We ran DFT-PBEsol on wurtzite zinc sulphide [P6_3mc, hexagonal] (at p = 10 GPa) (remark: doubtful) and found that its αc at 300 K is 0.999 ×10⁻⁶ K⁻¹. In the lab, ZnS (wurtzite 2H, P63mc) at ambient pressure shows a linear thermal expansion coefficient of 6.2 10⁻⁶/K (298 K, average coefficient).
When Al3NP2 [P3m1, trigonal] is calculated with DFT-PBEsol (remark: doubtful), the αc at 300 K is -1.408 ×10⁻⁶ K⁻¹.
When sodium hydrogen difluoride (NaHF2) [R-3m, rhombohedral] (at p = 2 GPa) is calculated with DFT-PBEsol (remark: doubtful), the αc at 300 K is -1.716 ×10⁻⁶ K⁻¹.